Calculated properties

GaSn7Ge8 (space group P-4m2) (far pair) was studied in MACE-MPA-0 (machine-learned potential), where its pair binding energy (negative = bound) equals 0.071 eV.
A neutral antimony vacancy (VSb) in tetragonal Th2SbN2 (space group I4/mmm) (under -2% of biaxial strain in the (001) plane, 25-atom cell, from the pure elements) was studied in r2SCAN meta-GGA, where its formation energy equals 1.25 eV.
Within DFT (PBEsol), the c-BP(110) surface (6.4 Å film) is found to have a VBM depth below vacuum of 5.78 eV.
the orthorhombic ordered W0.5Mo0.5(001) surface (space group Pmmm) (4.4 Å film) was studied in PW91, where its density of states N(E) averaged over approximately E_F ± 0.2 eV equals 1.005 states/eV per atom.
Within HSE06 hybrid DFT, the rhombohedral ordered AlP0.5As0.5(11-20) surface (space group R3m) (9.9 Å film) is found to have a VBM depth below vacuum of 5.96 eV.
rhombohedral ordered Mg0.2Zn0.8Te (space group R3m) was studied in WC (remark: doubtful: it includes the strain energy of another functional's geometry), where its formation energy from the elements equals -0.36 eV per atom.
Within PET-OMAD-S (machine-learned potential), a neutral C-on-N antisite in Hf3C2N (space group I4/mmm) (30-atom cell, from the pure elements) is found to have a formation energy of 1.95 eV.
Within SCAN, magnesium-site antimony (SbMg) in trigonal SrMg2As2 (space group P-3m1) (under -3% of biaxial strain in the (0001) plane (on the ordered crystal's own axes), 1 in 12) (remark: doubtful: the moment doesn't fit the electron count, so bands are partly filled on this k-mesh) is found to have a net μ_spin per cell of 0.558 μB and a maximum local spin moment of 0.067 μB.
the trigonal AgCuZn3(11-20) surface (space group P3m1) (4.2 Å film) was studied in DFT-LDA, where its work function Φ equals 4.16 eV.
A sheet of Nb2O5 (space group P21/m) (1 layer) was studied in PBE+D3(BJ), where its nearest-neighbor distance averaged over all atoms equals 1.826 angstrom, its vertical distance between the top and bottom atoms equals 7.601 angstrom, its a equals 3.797 angstrom and its length of lattice vector b equals 6.661 angstrom.
MgTiB4 (space group P6/mmm) was studied in r2SCAN meta-GGA, where its density of states N(E) averaged over approximately E_F ± 0.4 eV equals 0.155 states/eV per atom.
Within r2SCAN meta-GGA, a film, in (0001) orientation, of Ag2Cu (about 13 Å thick ({111} on the underlying cubic axes)) is found to have a density of states N(E) averaged over approximately E_F ± 0.2 eV of 0.267 states/eV per atom.
In2NAs (space group R3m) was studied in r2SCAN meta-GGA, where its density of states N(E) averaged over approximately E_F ± 0.4 eV equals 0.146 states/eV per atom.
Within PBE+D3(BJ), a two-dimensional structure of orthorhombic WMoSe2Te2 (space group Pmn21) (1 layer) is found to have a nearest-neighbor distance averaged over all atoms of 2.615 angstrom, a vertical distance between the top and bottom atoms of 3.969 angstrom, an a of 3.342 angstrom and a length of lattice vector b of 6.088 angstrom.
Within r2SCAN+SOC, IrAgSi2 (space group Pmn21) is found to have a density of states N(E) averaged over approximately E_F ± 0.4 eV of 0.333 states/eV per atom.
A neutral oxygen vacancy (VO) in Au2O in the cuprite structure (24-atom cell, Au-rich) was studied in SevenNet-0 (machine-learned potential), where its formation energy equals 0.48 eV.